Simulation summary

## a-InGaZnO4 (cooling rate 270 K/ps), In atom (bonded to 6 O; to 5 O without the defect; 2.74 Å from the defect) at interstitial H (charge +1; as a hydroxyl; nearest metals In at 2.7 Å, Zn at 2.8 Å, In at 2.8 Å, In at 3.1 Å and In at 3.1 Å)
r2SCAN results
remark: such values missed their lab check, which had only other elements; a learned potential made the glass; includes a lasting rearrangement of the glass
¹¹⁵In NMR quadrupolar coupling parameter C_Q: 247 MHz
η_Q: 0.80